DFT (PBEsol) predicts that InAl3Sb4 (space group I-42m) (+1% biaxial strain in the (100) plane) (remark: doubtful) has a mean electronic relative permittivity of 13.22 and a long-wavelength refractive index (mean over directions) of 3.635.

DFT (r2SCAN) predicts that ordered CdS0.2Te0.8 (space group Imm2, orthorhombic) (remark: doubtful) has a mean electronic relative permittivity of 7.256 and a long-wavelength refractive index (mean over directions) of 2.694.